First-principles data

Crystal & Space group & System & Functional & Remark & Result \\
\hline
monoclinic CrAlLa3S7 & P21 & (10-1) surface plane, outermost layer 0.5 S (out of LaS), subsurface a half-occupied layer of Cr, S, S, LaS0.5 (out of LaS) and LaS & DFT (r2SCAN) & - & moment within spheres of topmost atoms (Cr) 3.09 μB \\
cubic Cu7LaO12 & Im-3 & (110) surface plane, outermost layer 2 O, subsurface O, from the bulk band edges & DFT (r2SCAN) & - & ionization potential 6.43 eV \\
Ba3Lu4O9 & R32 & Zr on Lu's site, site 6c at 0 0 0.28, in the growth that favours it most & r2SCAN with HSE06 band edges & The perfect crystal gains by a distortion that a defect or a carrier set off in another calculation, so it is probably unstable at 0 K, and these numbers are for the undistorted form & formation energy with Fermi level in mid gap -1.16 eV \\
orthorhombic Y2B3C2 & Cmmm & (001) surface plane, outermost layer a half-occupied layer of Y, subsurface B3C2 & DFT (r2SCAN) & - & outer atoms move out from slab middle (Y) -0.25 Å \\
Ti2Pt2SnSi & Pm & N on Si's site, site 1a at 0.25 0 0.24 & hybrid DFT (HSE06) & - & transition level above valence band (0/-1) 0.50 eV; transition level below conduction band (0/-1) 0.93 eV; transition level above valence band (-1/-2) 0.68 eV; transition level below conduction band (-1/-2) 0.75 eV; transition level above valence band (-2/-3) 1.10 eV; transition level below conduction band (-2/-3) 0.33 eV \\
alpha-UO4H2 & - & (111) surface plane, outermost layer H, subsurface O, from the bulk band edges & hybrid DFT (HSE06) & - & ionization potential 7.81 eV \\
ZrIn3 & I4/mmm & dilute Ge solute & DFT (r2SCAN) & it replaces In; with a chemical potential of -0.13 eV for the replaced atom & heat of solution from its element -0.36 eV \\
Pr2Zn6Ge3 & P-62m & (11-21) surface, ending in 4 Zn over Zn & DFT (r2SCAN) & - & work function 3.82 eV \\